Calculated properties

wurtzite cadmium selenide (P6₃mc), +1.2% uniaxial strain along [1-100]
functional: OFR2
harmonic mean of the directional hole effective masses: 0.228 m_0
strain energy per atom: 0.387 meV/atom
axial stress under uniaxial loading (tensile positive): 0.489 GPa
measured: unstrained CdSe (wurtzite, P63mc): hole mass 0.63 m_e (density-of-states, valence band v1)

YSO (P1), Cm order with 64% unlike pairs
functional: HISS
remark: doubtful: it includes the strain energy of another functional's geometry
relative energy taking the Cm atomic ordering with 82% unlike-species pairs as zero: 46.35 meV/atom

Ag₅Al₄ (P1̄), +1.5% uniaxial strain along [001]
functional: DFT (PBEsol)
electronic DOS in a window of about ±0.2 eV centered on the Fermi energy: 0.221 states/eV per atom
strain energy per atom: 1.473 meV/atom
axial stress under uniaxial loading (tensile positive): 2.037 GPa

BaIn₂O₄ (I4/mmm)
functional: rev-vdW-DF2
Debye temperature (elastic): 354.9 K

carbon tetrafluoride (Cmc2₁), at 3 GPa
functional: mTASK
CBM effective mass: 0.86 m_0

4H-SiC (P63mc)
functional: r2SCAN meta-GGA
bulk modulus B0: 228 GPa
measured: bulk modulus 220 GPa (4H, 300 K, adiabatic, from measured elastic constants)

HfCu4Cd (F-43m)
functional: DFT-LDA
ΔHf: -0.18 eV atom⁻¹

MoWSe6 (P4mm)
functional: PET-OMAD-S (machine-learned potential)
remark: without LO-TO splitting
maximum zone-center phonon frequency (no LO-TO splitting): 356 1/cm